DFT results

## S absorbed interstitially beneath the Si-terminated (10-11) surface of hexagonal MoSi₂, S in its lowest-energy position at depths up to 2.15 Å, 1.4 atoms nm⁻²
BEEF-vdW on rescaled rev-vdW-DF2 geometries results
remark: the same calculation in rev-vdW-DF2 missed its lab check on pure metals; a host atom moved far off its site; metastable, as a structure with a displaced host atom lies over 1 eV lower
energy of absorption of sulfur with respect to gaseous H₂S minus H₂ (negative when exothermic): 3.95 eV
relative energy vs. surface S: 5.41 eV